Task: estimate the MACE-MPA-0 (machine-learned potential) result for neutral Si_Ge (site 6 of 6) in ordered Ge₀.₇₅Si₀.₂₅ [P3m1] (32-atom simulation cell, Si-rich chemical potentials).
Answer: formation energy 0.1 eV

Q: What does DFT-PBEsol give for neutral Sb_P in ordered AlP₀.₅Sb₀.₅ [P3m1] (supercell size: 36 atoms, reference: pure elements)?
A: The formation energy is 0.7 eV.

Q: What does DFT-r2SCAN give for neutral V_Al (next to 6 Cu and 2 Ni) in Al3 Cu2 Ni1 [P2/m] (supercell size: 24 atoms, reference: pure elements)?
A: The formation energy is 1.2 eV.

Q: What does PBE+D3 give for neutral Sn_Ge in Ge1 Si3 Sn2 [P3m1] (supercell size: 24 atoms, reference: pure elements) (remark: doubtful: it includes the strain energy of another functional's geometry)?
A: The formation energy is 0.3 eV.

Task: estimate the DFT-r2SCAN result for neutral V_C (site 1 of 3) in C3 Ge2 Si1 [Cm] (supercell size: 36 atoms, reference: pure elements).
Answer: formation energy 2.0 eV

Q: What does DFT-PBE give for neutral V_N (site 6 of 8) in ordered Ge₀.₅Si₂.₅N₄ [Pm] (supercell size: 28 atoms, reference: pure elements)?
A: The formation energy is 5.4 eV.

Q: What does MACE-MPA-0 (machine-learned potential) give for neutral V_K in ordered KMg₀.₅Zn₀.₅F₃ [Fm-3m] (supercell size: 30 atoms, reference: pure elements)?
A: The formation energy is 5.0 eV.

Task: estimate the DFT-r2SCAN result for neutral Ni_Ge (next to 3 Ir, 1 Ni and 5 Pd) in Ge2 Ir1 Ni1 Pd2 [P2₁/m] (supercell size: 24 atoms, reference: pure elements) (remark: doubtful: it includes the strain energy of another functional's geometry).
Answer: formation energy 2.2 eV

Task: estimate the DFT-PBE result for neutral V_O (6-fold site) in hexagonal lanthana (30-atom simulation cell, La-rich chemical potentials) (remark: doubtful: it includes the strain energy of another functional's geometry).
Answer: formation energy 0.8 eV

Q: What does DFT-PBEsol give for a neutral Sn vacancy in rutile SnO2 [P42/mnm] (24-atom cell, Sn-rich)?
A: The formation energy is 12.4 eV.

Q: What does r²SCAN+D3(BJ)-ATM give for neutral Ga_P (site 1 of 4) in Ga5 In2 P7 [Imm2] (supercell size: 28 atoms, reference: pure elements) (remark: doubtful: it includes the strain energy of another functional's geometry)?
A: The formation energy is 2.4 eV.

Task: estimate the DFT-PBEsol result for a neutral Mo vacancy in TaWMo2 [Fm-3m] (32-atom cell, from the pure elements) (remark: doubtful).
Answer: formation energy 3.7 eV